First-principles data

With SevenNet-0 (machine-learned potential), we obtain for ScTiTaO6 [P-31c] a lowest ω$_{opt}$(Γ) (< 0 if imaginary) of -38.12 cm⁻¹.